First-principles data

compound & space group & case & functional & remark & result & observed \\
\hline
tetragonal As₂BaCuRu & I4̄m2 & biaxially strained by +1% in the (001) plane & DFT (PBE) & - & density of states N(E) averaged over approximately E_F ± 0.2 eV 0.730 states/eV per atom; ΔE vs. the undeformed cell 1.097 meV/atom; ⟨σ_∥⟩ (tension positive) 0.878 GPa & - \\
hexagonal Ga₂La & P6/mmm & same cell size and shape as LaCu₂ & DFT (r2SCAN) & - & density of states N(E) averaged over approximately E_F ± 0.2 eV 0.492 states/eV per atom; Fermi-surface average of v_F 5.153 10⁵ m/s & - \\
orthorhombic AgCu₅Pt₂ & Cmmm & biaxially strained by +0.75% in the (010) plane & DFT (PBEsol) & doubtful & density of states N(E) averaged over approximately E_F ± 0.2 eV 0.375 states/eV per atom & - \\
trigonal MoN₂W & P3̄m1 & - & rSCAN & - & density of states N(E) averaged over approximately E_F ± 0.2 eV 0.434 states/eV per atom; Fermi-surface average of v_F 7.432 10⁵ m/s & - \\
rock salt zirconium nitride & Fm3̄m & - & DFT (LDA) & - & density of states N(E) averaged over approximately E_F ± 0.2 eV 0.317 states/eV per atom; Fermi-surface average of v_F 10.59 10⁵ m/s; G_H 172.4 GPa; E_VRH 430.5 GPa; elastic tensor component C11 629.4 GPa; elastic tensor component C12 112.9 GPa & shear modulus 157 GPa (cubic rocksalt), Young's modulus 510 GPa (fcc), C11 471 GPa (rock salt), C12 88 GPa (rock salt) \\
monoclinic Co₄Ni₂Ru & Cm & - & DFT (PBEsol) & - & density of states N(E) averaged over approximately E_F ± 0.2 eV 1.322 states/eV per atom; spin polarization around the Fermi energy -28.81 %; largest on-site spin moment 1.581 Bohr magnetons & - \\
orthorhombic NbS₄Ti & Cmmm & - & GFN1-xTB (tight binding) & - & density of states N(E) averaged over approximately E_F ± 0.2 eV 1.097 states/eV per atom & - \\
cubic AlTiW₂ & Fm3̄m & - & DFT (LDA) & - & density of states N(E) averaged over approximately E_F ± 0.2 eV 1.419 states/eV per atom; Fermi-surface average of v_F 3.038 10⁵ m/s & - \\
hexagonal BBa₃ & P6₃/mcm & - & PBE+D3(BJ) & - & density of states N(E) averaged over approximately E_F ± 0.2 eV 1.434 states/eV per atom & - \\
tetragonal CSi₅ & I4̄m2 & - & LAK & doubtful & density of states N(E) averaged over approximately E_F ± 0.2 eV 0.018 states/eV per atom & - \\
monoclinic PtSi₄Ti₃ & Pm & biaxially strained by +1.5% in the (001) plane & DFT (PBE) & - & density of states N(E) averaged over approximately E_F ± 0.2 eV 0.645 states/eV per atom; ΔE vs. the undeformed cell 3.730 meV/atom; ⟨σ_∥⟩ (tension positive) 2.521 GPa & - \\
hexagonal MoTe₄Zr & P6̄m2 & - & LDA+SOC & - & density of states N(E) averaged over approximately E_F ± 0.2 eV 0.371 states/eV per atom & - \\
PdPtSbP & P3m1 & - & revTPSS & - & density of states N(E) averaged over approximately E_F ± 0.2 eV 0.472 states/eV per atom; Fermi-surface average of v_F 6.071 10⁵ m/s & - \\
hexagonal hafnium monosilicide & P6₃/mmc & - & DFT (LDA) & doubtful: the k-mesh, or the interpolation on it, may be too coarse & density of states N(E) averaged over approximately E_F ± 0.2 eV 0.351 states/eV per atom; Fermi-surface average of v_F 4.346 10⁵ m/s & - \\
tetragonal HgN₂Ti₂ & P4mm & under 10 GPa & DFT (PBEsol) & - & density of states N(E) averaged over approximately E_F ± 0.2 eV 0.409 states/eV per atom & - \\
trigonal AgInOS & P3m1 & under 2 GPa & revPBE & - & density of states N(E) averaged over approximately E_F ± 0.2 eV 0.416 states/eV per atom; Fermi-surface average of v_F 2.769 10⁵ m/s & - \\
trigonal PtSe₄Sn & P3̄m1 & - & rVV10 & - & density of states N(E) averaged over approximately E_F ± 0.2 eV 0.187 states/eV per atom & - \\
hexagonal MoNbS₄ & P6̄m2 & under 1.5 GPa & PBE+D3(BJ) & - & density of states N(E) averaged over approximately E_F ± 0.2 eV 0.429 states/eV per atom & - \\
TiP-type hafnium phosphide & P6₃/mmc & - & DFT (PBE) & - & density of states N(E) averaged over approximately E_F ± 0.2 eV 0.246 states/eV per atom & - \\
PbMn2GeO6 & P4mm & - & DFT (r2SCAN) & doubtful & density of states N(E) averaged over approximately E_F ± 0.2 eV 0.073 states/eV per atom; spin polarization around the Fermi energy 84.38 % & - \\
HfPdGe & P4/nmm & - & rSCAN & - & density of states N(E) averaged over approximately E_F ± 0.2 eV 0.682 states/eV per atom & - \\
trigonal Be₂ScSi₂Ti & P3̄m1 & under 4 GPa & SCAN & - & density of states N(E) averaged over approximately E_F ± 0.2 eV 0.335 states/eV per atom & - \\
CoCu3 & Pmmm & +3% biaxial strain in the (001) plane & DFT (PBE) & - & density of states N(E) averaged over approximately E_F ± 0.2 eV 0.920 states/eV per atom; Fermi-surface average of v_F 2.859 10⁵ m/s; spin polarization around the Fermi energy -65.19 %; largest on-site spin moment 1.535 Bohr magnetons; ΔE vs. the undeformed cell 18.59 meV/atom; ⟨σ_∥⟩ (tension positive) 7.811 GPa & - \\
hexagonal ReSeTe & P6̄m2 & - & MS2 & - & density of states N(E) averaged over approximately E_F ± 0.2 eV 0.871 states/eV per atom; spin polarization around the Fermi energy 10.16 %; largest on-site spin moment 0.354 Bohr magnetons & - \\
monoclinic Ni₃Sn₄ & C2/m & uniaxial strain ∥ [010]: -1% & DFT (LDA) & - & density of states N(E) averaged over approximately E_F ± 0.2 eV 0.443 states/eV per atom & - \\
Ga₂STe₂ & - & ultrathin sheet, same cell size and shape as In₂Te₂S & DFT (PBE) & doubtful & density of states N(E) averaged over approximately E_F ± 0.2 eV 0.487 states/eV per atom & - \\
Ru2CoCu & Pmmm & +3% biaxial strain in the (001) plane & DFT (PBEsol) & doubtful & density of states N(E) averaged over approximately E_F ± 0.2 eV 1.368 states/eV per atom; Fermi-surface average of v_F 2.913 10⁵ m/s; ΔE vs. the undeformed cell 23.53 meV/atom; ⟨σ_∥⟩ (tension positive) 9.857 GPa & - \\
Hg2SeTe & R-3m & - & DFT (PBEsol) & - & density of states N(E) averaged over approximately E_F ± 0.2 eV 0.570 states/eV per atom; Fermi-surface average of v_F 6.747 10⁵ m/s & - \\
1T-nickel ditelluride & - & uniaxial strain ∥ [0001]: -3% & DFT (LDA) & - & density of states N(E) averaged over approximately E_F ± 0.2 eV 0.500 states/eV per atom; Fermi-surface average of v_F 6.134 10⁵ m/s; uniaxial stress σ (positive in tension) -2.443 GPa & - \\
hexagonal PtSn & - & - & DFT (PBEsol) & - & density of states N(E) averaged over approximately E_F ± 0.2 eV 0.367 states/eV per atom; Fermi-surface average of v_F 9.878 10⁵ m/s & - \\
tetragonal C₂Cr₅ScSn₂ & I4/mmm & - & DFT (PBE) & doubtful & density of states N(E) averaged over approximately E_F ± 0.2 eV 0.664 states/eV per atom & - \\
orthorhombic C₃Ge₅ & Pmm2 & - & TPSS & - & density of states N(E) averaged over approximately E_F ± 0.2 eV 0.107 states/eV per atom & - \\